Simulation summary

With r2SCAN meta-GGA, we obtain for a Ga atom (bonded to 4 O; 3.14 Å from the defect) at an O vacancy (charge 0; the missing O was bonded to 3 Ga; nearest metals Ga at 1.5 Å, Ga at 1.6 Å, Ga at 2.2 Å, Ga at 3.1 Å and Zn at 3.5 Å) in amorphous gallium zinc oxide with an atomic Ga:Zn ratio of 5:1 (remark: not checked against measurements; a learned potential made the glass; with the core hole its sign may differ) an initial-state Ga 1s core-level binding energy shift relative to the Ga average in the defect-free film of 0.10 eV and an initial-state gallium 1s core-electron binding energy minus that of the same atom without the defect of 0.07 eV.

With r2SCAN meta-GGA, we obtain for a Ga atom (bonded to 4 O; 2.36 Å from the defect) at an O vacancy holding two H (charge 0; as two H on metals; the missing O was bonded to 1 In and 2 Ga; nearest metals Ga at 1.6 Å, Ga at 2.1 Å, In at 2.4 Å, Ga at 3.2 Å and Ga at 3.6 Å) in amorphous In-Ga oxide (In:Ga = 1:5) (remark: not checked against measurements; a learned potential made the glass; with the core hole its sign may differ) an initial-state Ga 1s core-level binding energy shift relative to the Ga average in the defect-free film of -0.58 eV and an initial-state gallium 1s core-electron binding energy minus that of the same atom without the defect of 0.15 eV.